| Compound | System | Method | Remark | Result |
|---|---|---|---|---|
| gas-phase reaction NI → N + I | - | a collision-limit estimate on r2SCAN-D4//PBE0-D3(BJ) | not checked against measurements | log10 of an upper bound on the high-pressure rate constant in s⁻¹ (200 °C) -5.4; log10 of an upper bound on the high-pressure rate constant in s⁻¹ (300 °C) -1.9; log10 of an upper bound on the high-pressure rate constant in s⁻¹ (400 °C) 0.6 |
| OH-terminated amorphous HfO₂ (6.7 OH nm⁻²) | N atom (bonded to N, and to Hf of the surface) of intact adsorbed N2O, adsorbed at an areal density of 0.84/nm² | r2SCAN+rVV10 | one small patch, and a learned potential made the glass | bond length N-N 1.13 Å; bond length N-Hf (to the surface) 2.83 Å; height above the adsorbate-free surface's top heavy atom -1.3 Å |